Pt2Ge2TeS in P21 by HSE06 (remark: doubtful: it includes the strain energy of another functional's geometry) => energy of mixing from PtGeTe and PtGeS in the P213 structure 66.80 meV/atom